Calculated properties

Compound & Theory & Remark & Calculated E$_{gap}$ (excl. tail states) [eV] \\
\hline
amorphous As15Si14Te58.2Se12.8 & HSE06 & a learned potential made the glass & 1.55 \\
amorphous As$_{0.4}$Te$_{0.6}$ & HSE06 & a learned potential made the glass & 1.29 \\
amorphous Te$_{34.4}$As$_{27}$Sb$_{18}$Si$_{13}$Se$_{7.6}$ & HSE06 & a learned potential made the glass & 1.53 \\
amorphous Si15Se57.8Te27.2 & HSE06 & a learned potential made the glass & 1.88 \\
amorphous Te$_{67}$Ge$_{20}$Sb$_{13}$ & r²SCAN+D3 & a learned potential made the glass & 0.91 \\
amorphous As$_{48}$Se$_{40.5}$Si$_{11.5}$ & HSE06 & a learned potential made the glass & 2.13 \\
amorphous Te$_{39.7}$As$_{27}$S$_{22.3}$Ge$_6$Ga$_5$ & r²SCAN+D3 & a learned potential made the glass & 1.11 \\
amorphous As$_{46}$S$_{45}$Ga$_9$ & HSE06 & a learned potential made the glass & 2.13 \\
amorphous Ge26Se55.5S18.5 & HSE06 & a learned potential made the glass & 2.55 \\
amorphous Te$_{67}$Sb$_{18}$Si$_{15}$ & HSE06 & a learned potential made the glass & 1.52 \\
amorphous Ge$_{40}$S$_{28.6}$Te$_{26.4}$Ga$_5$ & HSE06 & a learned potential made the glass & 1.63 \\
amorphous Se$_{58}$Ge$_{31}$S$_{11}$ & HSE06 & a learned potential made the glass & 2.34 \\